Simulation summary

According to PBEsol, Sc2PBi (space group R-3m) (remark: without LO-TO splitting) has a top optical phonon of 332 cm⁻¹.

At the PBEsol level, germanium substituting for silicon (site 2 of 2) in BaSi2 (space group C2/m) (1 in 16) (remark: doubtful: the average over energy may be far from the value at the Fermi level itself, and can even change the other way) shows a density of states within about 0.4 eV of the Fermi level of 0.417 states/eV per atom.

According to mTASK, sodium substituting for aluminum (1-fold site) in rhombohedral Al4C3 (6.25% Na) (remark: doubtful: the moment doesn't fit the electron count, so bands are partly filled on this k-mesh) has a net spin moment of the cell of 1.375 μB and a largest spin moment on one atom of 0.436 μB.

According to SOGGA, Ta2Co3Al3 (space group P-4m2) has a density of states within about 0.4 eV of the Fermi level of 1.008 states/eV per atom, a spin polarisation near the Fermi level of -6.32 % and a largest spin moment on one atom of 0.562 μB.

According to r2SCAN, neutral antisite zinc on the nickel sublattice (site 1 of 2) in Ni4ZnO5 (space group C2/m) (30-atom cell) (remark: not the ground state) has a net spin moment of the cell of 22 μB and a largest spin moment on one atom of 1.690 μB.

According to PBEsol, CaGeO3 perovskite (space group Pnma) has a theoretical smallest direct gap of 2.460 eV.

According to vdW-DF3-opt1, the (11-20) surface of Au3Sb2 (space group R-3m) (4.0 Å film) has a density of states within about 0.2 eV of the Fermi level of 0.476 states/eV per atom.

According to HSE06, the Sr2PbSnO6 (010) surface (space group P2_1/c) (5.9 Å film) has an electron affinity of 3.5 eV.

At the r²SCAN+rVV10 level, Ca6NiAs2 (space group P-62m) shows a density of states within about 0.4 eV of the Fermi level of 0.494 states/eV per atom.

At the PET-MAD-S 1.6 (machine-learned potential) level, the (100) surface of RaAgSF (space group P4/nmm) (4.3 Å film) shows a surface energy of 0.6 J/m².

At the PET-OMat-S (machine-learned potential) level, Ag2SiTe3 (space group Imm2) shows a shear modulus (Hill average) of 12.72 GPa, a Young's modulus (Hill average) of 34.42 GPa, a Poisson's ratio (Hill average) of 0.353, a longitudinal speed of sound in a polycrystal of 3.182 km/s, a transverse speed of sound in a polycrystal of 1.516 km/s and an elastic Debye temperature of 161.0 K.

According to r2SCAN, Cu2Co8Ni (space group C2/m) has a net moment of 1.4 μB per atom.